Computed values

DD-PBE0 on HSE06 geometries gives chromium replacing boron in c-BN (charge 0, spin 3/2, about C2v symmetry, nucleus: B with 4 N at 1.53 to 1.58 Å, 2.6 Å from the atom with the most spin, mean of 2 alike) a ¹¹B Fermi contact term A_iso of 5.31 MHz, an A_dip(¹¹B) (A∥ = A_iso + 2A_dip) of 1.34 MHz, a ¹¹B quadrupolar coupling constant CQ of 0.27 MHz and an atomic spin population (Voronoi partitioning) of 0.012 electrons.